out-diffusion of oxygen at the (0001) face of ruthenium, 15.7 O/nm² adlayer (9/cell), weakest-bound atom, 2.15–4.3 Å deep → subsurface ≤ 2.15 Å deep, most stable site of each range, rest on the surface
functional: RPBE on rescaled rev-vdW-DF2 geometries
remark: not checked against measurements
overall activation barrier Ea (not ZPE-corrected): 1.15 eV